bare Cu(111) versus bare amorphous HfO2, initial uptake of HfCl4 after the inhibitor (dimethylamino)trimethylsilane (100 Pa; a full layer wherever it stays), under 10 Pa of precursor; transition-state theory on optB88-vdW//r2SCAN+rVV10 (no better than guessing on published processes) (remark: r2SCAN+rVV10 missed its lab check on sticking probabilities; first steps on ideal surfaces, not a film's selectivity; one patch of a glass that a learned potential made; the limits are for a further step that takes 1 s or no time; this approach missed its lab check on selectivity; uptake on bare HfO2 may be too high); lower limit of log10 of the uptake rate on Cu(111) over that on bare HfO2 (150 °C): -8.1; lower limit of log10 of the uptake rate on Cu(111) over that on bare HfO2 (250 °C): -9.6; lower limit of log10 of the uptake rate on Cu(111) over that on bare HfO2 (350 °C): -10.6; upper limit of log10 of the uptake rate on Cu(111) over that on bare HfO2 (150 °C): 0.0; upper limit of log10 of the uptake rate on Cu(111) over that on bare HfO2 (250 °C): 0.0; upper limit of log10 of the uptake rate on Cu(111) over that on bare HfO2 (350 °C): 0.0